Computed values

crystal & system & theory & remark & result \\
\hline
clean β-Si$_{3}$N$_{4}$(0001) surface & Cl atom (bonded to Ta; Cl-Ta 2.30 Å) of intact adsorbed TaCl5, surface coverage 0.67 nm⁻² & r2SCAN ΔSCF on r2SCAN+rVV10 geometries & its lab check passed, but had no case like this; the surface is metastable, as it has a lower form; partly dissociated, with a bond stretched by over 18%; less sure, as electrons probably drifted into a level that the hole pulls down & Cl 2p3/2 BE (vs. E$_{vac}$ of the adsorbate-free surface, one-point calibration to experiment) 205.05 eV \\
hydroxylated monoclinic HfO2(-111), with 2.3 terminal OH, 2.3 bridging OH and 2.3 H2O per nm² & Cl atom (bonded to Hf, and to Hf of the surface) of intact adsorbed HfCl4, coverage 0.76 per nm² & r2SCAN ΔSCF on r2SCAN+rVV10 geometries & its lab check passed, but had no case like this; a bond of the surface opens & Cl 2p3/2 BE (vs. E$_{vac}$ of the adsorbate-free surface, one-point calibration to experiment) 203.98 eV \\
clean β-Ga$_{2}$O$_{3}$(010) surface & Cl atom (bonded to 2 Ga of the surface) of reacted SiMe3Cl (split into C3H9Si (on O) and Cl (on Ga)), surface coverage 0.73 nm⁻² & PBEsol ΔSCF on r2SCAN+rVV10 geometries & its lab check passed, but had no case like this; the surface is metastable, as it has a lower form; other products may be lower & Cl 2p3/2 BE (vs. E$_{vac}$ of the adsorbate-free surface, one-point calibration to experiment) 205.35 eV \\
clean Ru(0001) & Cl atom (in Cl4W; bonded to W, and to Ru of the surface; one of 3 alike) of reacted WCl6 (split into Cl4W (on Ru) and 2 × Cl (on Ru)), surface coverage 0.99 nm⁻² & RPBE ΔSCF on r2SCAN+rVV10 geometries & its lab check passed, but had no case like this; other products may be lower & Cl 2p3/2 core-level binding energy relative to E$_{F}$ (calibrated against one experimental peak) 198.89 eV \\
(101)-oriented α-cristobalite SiO$_{2}$ with a single-silanol surface concentration of 4.9 × 10¹⁴ cm⁻² & Cl atom (bonded to 2 Al) of intact adsorbed [AlMe2Cl]2, surface coverage 0.61 nm⁻² & r2SCAN ΔSCF on r2SCAN+rVV10 geometries & its lab check passed, but had no case like this; partly dissociated, with a bond stretched by over 18% & Cl 2p3/2 BE (vs. E$_{vac}$ of the adsorbate-free surface, one-point calibration to experiment) 205.30 eV \\